Computed values

When SrPtP [P-6m2] is calculated with PET-OMAD-S (machine-learned potential) (remark: without LO-TO splitting), the top zone-centre optical mode is 335 cm⁻¹.